Calculated properties

elementary step CHCHNH₂* + * → CHCHNH* + H* on Ni₂Al₃(10-11) with Al termination
functional: optB88-vdW//rev-vdW-DF2
remark: not checked against measurements
reaction energy for separately adsorbed reactants and products: -0.72 eV

AlN in the NaCl (B1) structure containing 2.08% lithium and 4.17% silicon on the metal sites, fully relaxed, single Al₄₅Si₂LiN₄₈ SQS
functional: DFT (LDA)
remark: the same calculation in r2SCAN+rVV10 missed its lab check
energy above the wurtzite phase: 199.3 meV per formula unit